Computed values

ThPd in Pnma, (001) surface, 11.6 Å film by r2SCAN meta-GGA -> work function 3.0 eV
InTaS2Se2 in Pm, sheet, 1 layer by PBE+D3(BJ) (remark: doubtful) -> electron affinity 5.3 eV
Ga5AlP6 in Cm, no. 8 by DFT (PBE) -> formation energy -0.5 eV per atom
ordered Hf0.5Zr0.5O2(010) surface in Pmmn, no. 59, 5.4 Å film by HSE06@PBE -> calculated band gap 4.4 eV
calcite-type CrBO3, P_O, 1 in 24 by r2SCAN meta-GGA -> lattice constant a 4.654 Å, lattice constant c 14.43 Å, mean distance from the doped site to its nearest neighbour 1.819 Å, change in volume per atom 3.872 %
NbSe2 in Cm, no. 8 by PBE+D3(BJ) (remark: doubtful) -> density of states within about 0.4 eV of the Fermi level 0.705 states/eV per atom
GaBAs2 in R3m, (11-20) surface, 3.7 Å film by RPBE -> electron affinity 4.0 eV
Ge3Si6C in Cm, (010) surface, 7.5 Å film by DFT (PBEsol) -> calculated smallest direct gap 0.262 eV
MoN in P63/mmc, no. 194, V_Mo^0 (site 1 of 2), under -0.8% of biaxial strain in the (0001) plane, 32-atom cell by DFT (PBEsol) -> mean outward shift of the defect site's first shell of neighbours 0.021 Å, largest shift of a host atom 0.163 Å
MgPb3I8 in P2/m, no. 10, V_Pb^0 (site 2 of 2), 24-atom cell by PBE+rVV10L -> calculated widest gap near the Fermi level 2.547 eV, calculated gap between filled and empty levels 0.000 eV
YTaBr7Cl in P1, no. 1 by DFT-LDA (remark: doubtful: it includes the strain energy of another functional's geometry) -> energy of mixing from YTaCl8 and YTaBr8 in the P2 structure -0.430 meV/atom
W2Mo2S5Se3 in P3m1, Cl substituting for S (site 4 of 5), 1 in 15 by r²SCAN+D3(BJ) -> lattice constant a 3.217 Å, lattice constant c 25.22 Å, mean distance from the doped site to its 3 nearest neighbours 2.538 Å, change in volume per atom -0.029 %
ordered PbS0.5Se0.5(11-20) surface in R-3m, no. 166, 8.6 Å film by HSE06@PBE -> electron affinity 3.3 eV
TaMoN2 in P3m1, no. 156 by DFT (PBE) -> density of states within about 0.4 eV of the Fermi level 0.322 states/eV per atom
TaWSSe3 in P3m1, no. 156, V_Ta^0, 24-atom cell, from the pure elements by PET-OMat-S (machine-learned potential) (remark: doubtful: it includes the strain energy of another functional's geometry) -> formation energy 4.5 eV
Ti2HfSnS8 in C222, no. 21 by DFT (PBE) (remark: doubtful) -> hole mass (harmonic mean over directions) 0.971 m_e